Simulation summary

Task: estimate the vdW-DF-C09 result for a Zn3PtBa(010) slab in Cmc21 (6.0 Å thick film).
Answer: work function 1.50 eV

Q: What does optB88-vdW give for the (10-10) surface of Ta3V3Rh2 in R32 (6.0 Å film)?
A: The work function is 3.85 eV.

Q: What does vdW-DF3-opt2 give for a 2D sheet of BiZnMg in C2/m (layer number N = 1) (remark: doubtful)?
A: The work function is 4.31 eV.

Q: What does DFT (LDA) give for an AuY2Si2(100) slab in P4/mbm (10.2 Å thick film)?
A: The work function is 3.01 eV.

Q: What does BEEF-vdW give for a CuNi3(11-20) slab in R-3m (7.4 Å thick film)?
A: The work function is 4.60 eV.

Q: What does DFT-HSE06 give for a (100) film of YIr2P2 (about 8 Å thick (on the ordered crystal's own axes), with Rh for the outermost Ir)?
A: The work function is 4.24 eV.

Task: estimate the optB86b-vdW result for an Al2CuSe4(101) slab in I-42m (4.8 Å thick film).
Answer: work function 6.00 eV

Q: What does HISS give for an Ir8Nb(110) slab in I4/mmm (5.8 Å thick film)?
A: The work function is 4.98 eV.

Task: estimate the r2SCAN+rVV10 result for an Al5NiCo2(100) slab in I4mm (7.9 Å thick film).
Answer: work function 4.63 eV

Task: estimate the AM05 result for an Ag4AuPd(100) slab in C2/m (4.3 Å thick film).
Answer: work function 4.12 eV

Task: estimate the DFT-PBEsol result for a (10-10) slab of Ag5Pt (film thickness ca. 13 Å, Miller–Bravais indices {11-20} in the hexagonal parent, Au substitution at the outermost Ag positions).
Answer: work function 5.14 eV

Task: estimate the MS-B86bl result for a (110) slab of AuPdCa2 (ca. 10 Å thick, outermost calcium exchanged for barium).
Answer: work function 1.72 eV

Q: What does HSEsol give for a Zn4Pd5Zr(110) slab in P4/mmm (8.5 Å thick film)?
A: The work function is 4.42 eV.

Q: What does DFT-PBEsol give for a Ga5AgMg4(101) slab in P4/mmm (11.9 Å thick film) (remark: doubtful: the cells may differ in a second way, such as a distortion that only some of them made, so their differences needn't come from the stated change)?
A: The work function is 3.77 eV.

Q: What does DFT-r2SCAN give for a BaPt2GeBi(100) slab in P21/m (19.1 Å thick film)?
A: The work function is 3.57 eV.

Task: estimate the HSEsol result for a CoFe2(11-20) slab in P-6m2 (7.3 Å thick film) (remark: doubtful: the cells may differ in a second way, such as a distortion that only some of them made, so their differences needn't come from the stated change).
Answer: work function 3.84 eV

Q: What does DFT-PBEsol give for a Sc3CAs(100) slab in Cmcm (5.3 Å thick film)?
A: The work function is 3.09 eV.

Task: estimate the HSE12 result for a Zn6Ca5Sr(100) slab in Cmmm (7.8 Å thick film).
Answer: work function 3.10 eV

Q: What does GAM give for a 2D sheet of Zr2HfSe2Te4 in Cm (2-layer stack)?
A: The work function is 4.67 eV.

Task: estimate the r2SCAN+SOC result for the (11-20) surface of Ba2PdGe in R3m (9.0 Å film).
Answer: work function 2.59 eV

Task: estimate the DFT-HSE06 result for the (11-20) surface of MgSc4AgZn2 in R-3m (4.8 Å film).
Answer: work function 3.76 eV

Q: What does DFT-PBEsol give for a BiTeS(110) slab in C2/m (8.2 Å thick film) (remark: doubtful)?
A: The work function is 4.23 eV.

Q: What does DFT-r2SCAN give for a ZnCoMn2(110) slab in P4mm (8.0 Å thick film) (remark: doubtful)?
A: The work function is 4.80 eV.

Q: What does DFT (LDA) give for a sheet of ZrSnTe4 in P2/m (2 layers)?
A: The work function is 5.46 eV.

Task: estimate the DFT-PBEsol result for a Pt2Ti2Mg(100) slab in P4/mbm (3.8 Å thick film).
Answer: work function 4.20 eV

Task: estimate the DFT (LDA) result for a MoWC(10-10) slab in P-3m1 (5.3 Å thick film).
Answer: work function 3.62 eV

Q: What does DFT-PBEsol give for a ScYAsTe(11-20) slab in R3m (8.0 Å thick film)?
A: The work function is 3.48 eV.

Task: estimate the DFT-HSE06 result for a Co3Zr2Hf(10-10) slab in P-3m1 (3.8 Å thick film) (remark: doubtful).
Answer: work function 3.25 eV

Task: estimate the DFT-r2SCAN result for a Ga2ZnPdSc4(11-20) slab in R-3m (4.7 Å thick film).
Answer: work function 3.62 eV

Q: What does DFT-PBEsol give for the (010) surface of Nb3As2P in Imm2 (5.1 Å film)?
A: The work function is 4.62 eV.

Q: What does rev-vdW-DF2 give for a (001) slab of Au2Sr3Ge2 (thickness: approx. 14 Å, indexing: ordered cell, substitution: Ba for outermost Sr)?
A: The work function is 2.75 eV.

Q: What does DFT-r2SCAN give for the (100) surface of β-MoGe2 in I4/mmm (6.6 Å film)?
A: The work function is 4.68 eV.